{"compound": "CoSeS", "space_group": "Pmn21", "method": "HSE", "remark": "doubtful: it includes the strain energy of another functional's geometry", "E_form [eV/atom]": -0.44}
{"compound": "Mg₃Cd₃SeSTe₄", "space_group": "Cm, monoclinic", "system": "2 + 2 superlattice", "method": "r²SCAN", "E_form [eV/atom]": -0.92}